Computed values

Compound	Case	Theory	Remark	Activation energy offset from tungsten self-diffusion by vacancy hopping (migration energy difference minus vacancy binding energy) [eV]
In_W in a-WSi₂	mean of the per-site values	r2SCAN meta-GGA	not checked against measurements; a learned potential made the glass; some hops differ from the host atom's; only 1 site gave a value; sites were chosen for an easy hop of the host's atom	-2.42